Relaxed structures from a DFT study of interstitial P in InAl3As4 (P-43m)

They can include metastable forms and reference structures, such as a clean host or a free molecule. Learned potentials proposed many of the starting structures, and made any amorphous part.

A periodic cell (Al18As24In6P, charge -3), relaxed in DD-RSH-CAM:
49
Lattice="-5.7807 -5.7807 5.7807 -5.7807 5.7807 5.7807 -5.7807 0 -11.5614" pbc="T T T"
Al -8.659 -0.005 -8.613
As -10.018 -1.566 -7.223
As -7.391 1.604 -7.191
In -5.817 -0.023 -5.856
Al -8.656 -3.214 -5.799
Al -8.662 3.271 -5.779
In -11.523 -0.015 -5.713
As -9.942 1.607 -4.38
As -7.325 -1.568 -4.343
As -10.289 -4.038 -4.083
As -13.166 -1.347 -4.135
Al -11.392 3.105 -3.088
Al -8.685 -0.005 -2.952
Al -5.785 -2.863 -2.912
Al -2.817 -0.041 -2.883
Al -11.714 -2.715 -2.726
Al -5.605 2.675 -2.717
Al -14.5 0.059 -2.51
As -12.803 1.782 -1.741
As -7.294 -4.294 -1.591
As -9.94 4.441 -1.649
As -4.222 -1.558 -1.517
As -7.281 1.393 -1.46
As -10.084 -1.403 -1.433
Al -8.692 -2.919 -0.055
In -17.182 0.052 -0.056
Al -8.746 2.898 -0.123
In -5.778 -0.132 0.004
P -14.414 -0.037 -0.026
In -11.725 0.051 0.019
As -1.483 -1.379 1.407
As -7.344 4.219 1.404
As -9.994 -4.387 1.485
As -7.342 -1.556 1.518
As -4.291 1.406 1.476
As -10.088 1.523 1.474
As -12.765 -1.736 1.747
Al -14.379 0.046 2.508
Al -5.973 2.685 2.736
Al -5.781 -2.863 2.912
Al -8.758 -0.046 2.88
As -4.569 4.048 4.043
As -7.27 -4.247 4.3
As -7.363 1.387 4.296
As -10.007 -1.566 4.379
In -11.562 0.027 5.783
Al -8.654 2.86 5.839
Al -8.605 -2.879 5.907
As -10.048 1.485 7.377

A periodic cell (Al18As24In6P, charge +3), relaxed in DD-RSH-CAM:
49
Lattice="-5.7807 -5.7807 5.7807 -5.7807 5.7807 5.7807 -5.7807 0 -11.5614" pbc="T T T"
Al -8.728 0.027 -8.612
As -7.287 1.5 -7.277
Al -8.743 -2.736 -5.692
In -5.808 0.031 -5.725
Al -8.687 2.796 -5.748
P -10.067 -4.254 -4.256
As -7.295 -1.466 -4.217
As -10.088 1.483 -4.239
Al -11.621 -2.85 -2.856
Al -8.669 0.031 -2.851
Al -11.473 3.004 -2.929
Al -5.801 -2.853 -2.842
Al -2.931 0.021 -2.844
Al -5.7 2.833 -2.768
As -7.293 -4.215 -1.45
As -10.028 -1.548 -1.529
As -4.314 -1.462 -1.468
As -7.325 1.545 -1.469
As -13.1 1.573 -1.476
As -10.073 4.32 -1.44
As -14.479 0.042 0.028
In -11.397 0.008 0.019
In -5.809 0.036 0.038
Al -8.676 2.926 0.044
Al -8.67 -2.863 0.063
In -0.213 0.05 0.067
As -10.066 -4.256 1.528
As -7.304 -1.462 1.544
As -7.325 4.329 1.539
As -13.094 -1.482 1.565
As -1.59 -1.521 1.591
As -4.29 1.536 1.552
As -10.058 1.569 1.566
Al -5.921 2.83 2.834
Al -5.812 -2.854 2.914
Al -8.691 0.022 2.918
Al -14.501 0.094 3.035
As -7.343 -4.206 4.281
As -10.073 -1.458 4.316
As -4.331 -1.474 4.31
As -7.344 1.536 4.322
As -4.318 4.295 4.306
Al -8.722 -2.861 5.813
In -11.596 0.015 5.806
In -5.833 0.036 5.789
Al -8.732 2.921 5.795
As -7.302 -1.496 7.293
As -10.113 1.552 7.294
Al -8.704 0.041 8.569

A periodic cell (Al18As24In6P, charge -2, net moment 1 μB), relaxed in DD-RSH-CAM with forces of up to 0.16 eV/Å left:
49
Lattice="-5.7807 -5.7807 5.7807 -5.7807 5.7807 5.7807 -5.7807 0 -11.5614" pbc="T T T"
Al -8.678 -0.002 -8.605
As -10.033 -1.561 -7.223
As -7.384 1.588 -7.198
Al -8.661 -3.167 -5.799
In -5.807 -0.014 -5.846
Al -8.661 3.228 -5.789
In -11.533 -0.008 -5.72
As -9.943 1.592 -4.378
As -7.312 -1.563 -4.344
As -10.262 -4.073 -4.111
As -13.164 -1.353 -4.149
Al -8.667 -0.003 -2.96
Al -11.364 3.067 -3.042
Al -5.777 -2.861 -2.912
Al -2.83 -0.04 -2.88
Al -11.728 -2.748 -2.765
Al -5.576 2.71 -2.747
Al -14.51 0.048 -2.553
As -12.836 1.749 -1.716
As -7.279 -4.292 -1.59
As -9.937 4.441 -1.631
As -4.235 -1.542 -1.505
As -10.07 -1.446 -1.484
As -7.274 1.43 -1.495
Al -8.672 -2.919 -0.058
Al -8.729 2.902 -0.119
P -14.415 -0.061 -0.044
In -5.779 -0.084 0.004
In -17.265 0.028 -0.032
In -11.648 0.033 0.002
As -7.346 4.232 1.41
As -9.983 -4.377 1.475
As -7.33 -1.541 1.507
As -1.497 -1.435 1.471
As -4.298 1.441 1.509
As -10.07 1.527 1.475
As -12.787 -1.714 1.714
Al -14.372 0.044 2.547
Al -6.002 2.713 2.768
Al -5.789 -2.862 2.911
Al -8.745 -0.045 2.879
As -4.556 4.069 4.072
As -7.287 -4.244 4.301
As -7.375 1.396 4.309
As -10.002 -1.552 4.377
In -11.562 0.023 5.783
Al -8.675 2.86 5.843
Al -8.62 -2.875 5.907
As -10.062 1.485 7.377

A periodic cell (Al18As24In6P, charge +2, net moment 1 μB), relaxed in DD-RSH-CAM:
49
Lattice="-5.7807 -5.7807 5.7807 -5.7807 5.7807 5.7807 -5.7807 0 -11.5614" pbc="T T T"
As -7.28 1.497 -7.281
As -10.08 -1.48 -7.244
In -11.577 0.031 -5.76
Al -8.683 -2.819 -5.74
In -5.792 0.016 -5.738
Al -8.657 2.806 -5.742
As -13.081 -1.468 -4.25
P -10.073 -4.166 -4.24
As -7.296 -1.473 -4.238
As -10.076 1.522 -4.242
Al -5.782 -2.843 -2.869
Al -8.674 0.027 -2.873
Al -2.924 0.025 -2.863
Al -11.53 2.965 -2.885
Al -11.623 -2.831 -2.842
Al -5.704 2.817 -2.759
As -7.271 -4.196 -1.452
As -10.039 -1.513 -1.513
As -4.301 -1.455 -1.476
As -7.328 1.526 -1.464
As -13.045 1.582 -1.488
As -10.058 4.326 -1.477
Al -8.674 -2.847 0.049
In -11.494 0.043 -0.012
In -5.805 0.035 0.035
In -0.273 0.077 0.019
Al -8.686 2.929 0.029
As -14.819 -0.217 0.305
As -10.06 -4.253 1.521
As -7.302 -1.46 1.542
As -10.064 1.552 1.537
As -7.319 4.323 1.525
As -12.981 -1.502 1.59
As -1.569 -1.5 1.568
As -4.295 1.547 1.553
Al -5.779 -2.831 2.897
Al -8.699 0.027 2.91
Al -2.942 0.026 2.937
Al -5.941 2.819 2.853
Al -14.466 0.094 3.03
As -7.36 -4.156 4.242
As -4.32 4.281 4.204
As -10.07 -1.463 4.314
As -7.349 1.509 4.338
Al -8.713 -2.833 5.831
In -11.581 0.026 5.809
Al -8.725 2.93 5.797
As -10.088 1.546 7.3
Al -8.652 0.09 8.646

A periodic cell (Al18As24In6P, atomic moments summing to 0.5 μB), relaxed in r2SCAN:
49
Lattice="-5.7807 -5.7807 5.7807 -5.7807 5.7807 5.7807 -5.7807 0 -11.5614" pbc="T T T"
As -9.992 -1.45 -7.344
As -10 4.219 -7.32
As -7.32 1.465 -7.192
Al -8.651 -2.938 -5.827
In -11.532 -0.036 -5.771
In -5.791 -0.057 -5.728
Al -8.655 2.876 -5.71
As -10.859 -3.4 -4.638
As -10.035 1.48 -4.257
As -13.014 4.3 -4.255
As -7.323 -1.561 -4.241
Al -5.783 -2.903 -2.853
Al -8.667 -0.02 -2.857
Al -2.849 -0.043 -2.878
Al -11.501 2.89 -2.908
Al -5.682 2.785 -2.838
Al -11.825 -2.652 -2.615
As -4.249 -1.525 -1.491
As -12.992 1.538 -1.547
As -7.265 1.471 -1.47
As -7.262 -4.291 -1.441
As -10.053 -1.476 -1.415
As -10.044 4.216 -1.426
Al -8.676 -2.916 0.044
In -5.765 -0.042 0.013
In -11.586 0.028 0.068
Al -8.648 2.841 0.055
P -15.065 0.764 1.136
As -10.012 -4.36 1.521
As -7.305 -1.499 1.529
As -4.258 1.509 1.469
As -7.243 4.243 1.523
As -12.927 -1.643 1.567
As -10.057 1.505 1.564
Al -2.869 0.049 2.849
Al -5.781 -2.834 2.913
Al -8.67 0.002 2.923
Al -5.751 2.848 2.889
Al -14.271 -0.212 3.059
As -7.274 -4.273 4.27
As -10.023 -1.523 4.301
As -7.261 1.493 4.296
In -5.759 5.7 5.708
Al -8.634 -2.868 5.813
In -11.515 -0.017 5.823
Al -8.627 2.901 5.799
As -7.415 -1.346 7.34
As -10.084 1.583 7.297
Al -8.738 0.125 8.71
